| Formula | Space group | Method | Result |
|---|---|---|---|
| Yb4As3 | I-43d | r2SCAN | nearest neighbours (Yb–As) 2.89 Å |
| HfPt5Si | No. 123 | r2SCAN | nearest neighbours (Pt–Si) 2.47 Å; nearest neighbours (Hf–Pt) 2.83 Å |
| C18H14Cl4N2O6 | No. 2 | r²SCAN+rVV10 | nearest neighbours (H–O) 0.97 Å; nearest neighbours (H–N) 1.07 Å; nearest neighbours (C–H) 1.08 Å; nearest neighbours (C–O) 1.25 Å; nearest neighbours (C–C) 1.38 Å; nearest neighbours (C–Cl) 1.72 Å |
| Li2TlSb | No. 225 | r2SCAN | nearest neighbours (Li–Sb) 3.05 Å; nearest neighbours (Li–Tl) 3.05 Å |